PBEsol run on monoclinic InCu2BaSe3S (Cm) finished: volume per atom = 23.7 Å3/atom
PET-OMat-S (machine-learned potential) run on rhombohedral intermetallic Zr4Ir2Co (R-3m), (0001)-plane biaxial strain: -2% finished: volume per atom = 19.1 Å3/atom
PBEsol run on scheelite-type lutetium orthovanadate, (110)-plane biaxial strain: -1.2% finished: computed VBM–CBM gap = 2.42 eV [experiment: unstrained LuVO4 (I41/amd): band gap = 3.8 eV (single crystal)]
N12 run on tetragonal Mg2Ba2Sb2O (I4/mmm) finished: formation energy per atom = -1.18 eV atom⁻¹
SOGGA run on tetragonal intermetallic Fe2PtAl3 (P4/mmm), uniaxial [100] strain of +2%, laterally clamped finished: density of states within about 0.2 eV of the Fermi energy = 0.726 states/eV per atom, spin polarization near EF = -47.74 %, largest atomic spin magnetic moment = 0.321 Bohr magnetons, ΔE vs. the undeformed cell = 3.619 meV atom⁻¹, uniaxial stress σ (positive in tension) = 4.757 GPa
HSE06 run on AgAl2Se4 (P-42m), on the lattice of AgAl2Te4 finished: stiffness matrix element C33 = 17.29 GPa, stiffness matrix element C44 = 11.64 GPa, Poisson's ratio (Voigt–Reuss–Hill average) = 0.200, isotropic aggregate VP = 2.545 km/s, aggregate shear-wave velocity VS = 1.559 km/s, θD from elastic constants = 161.4 K
PBEsol run on cubic thallium rhodium fluoride (Tl2RhF6) (Fm-3m) finished: magnetization M = 0.11 μ_B/atom
PBEsol run on CsCl-type ruthenium aluminide finished: density of states within about 0.2 eV of the Fermi energy = 0.781 states/eV per atom, average band velocity magnitude at EF = 5.649 10⁵ m/s